Computed values

Crystal & System & Method & Remark & Result \\
\hline
a-SiO2 (4.1 OH/nm²) & reaction O-H* + SiMe(NMe2)3 → O-SiMe(NMe2)2* + HNMe2 (first ligand exchange), slab area 1.45 nm² per cell & r2SCAN+rVV10 & one patch of a glass that a learned potential made & TS bond length of the new H-N bond 1.03 Å; TS bond length of the new Si-O bond 2.30 Å; TS bond length of the scissile O-H bond 1.79 Å; TS bond length of the scissile Si-N bond 1.93 Å \\
bixbyite Y2O3(111) with a bridging hydroxyl coverage of 3.1 OH/nm² & reaction O-H* + Ti(NMe2)4 → O-Ti(NMe2)3* + HNMe2 (first ligand exchange), periodic surface cell, 1.94 nm² & r2SCAN+rVV10 & - & d(H–N) at the TS (bond formed) 1.33 Å; d(Ti–O) at the TS (bond formed) 1.97 Å; d(O–H) at the TS (bond cleaved) 1.17 Å; d(Ti–N) at the TS (bond cleaved) 2.17 Å; lower bound on ν‡ (imaginary mode, absolute value) 989 cm^-1 \\
β-Si3N4(0001) surface with 6.0 NH2/nm² and 6.0 NH/nm² & reaction N-H* + Ta(NtBu)(NEt2)3 → N-Ta(NHtBu)(NEt2)3* (addition across a double bond), slab area 1.50 nm² per cell & r2SCAN+rVV10 & - & TS bond length of the new H-N bond 1.12 Å; TS bond length of the new Ta-N bond 2.94 Å; TS bond length of the scissile N-H bond 1.58 Å \\